Computed values

beta-gallium oxide, Sr replacing Ga (Sr<sub>Ga</sub>), on the Ga site with 6 O neighbours at a mean 2.00 Å, net spin 2 μB at charge +1 and 1 μB at charge 0, in a metastable form at charge 0 | r²SCAN (remark: the same atoms are lower as another defect; one charge would lose its carrier to a band; such values missed their lab check) | effective mode energy in charge state +1, one-dimensional +1/0 configuration coordinate: 26 meV | relaxation energy in charge state 0, from the equilibrium geometry of charge state +1: 0.74 eV | S<sub>HR</sub> in charge state 0, from the geometry of charge state +1: 17 | effective mode energy in charge state 0, one-dimensional +1/0 configuration coordinate: 34 meV | 0 K emission peak width (FWHM) for capture of a CBM electron by the +1 charge state: 0.44 eV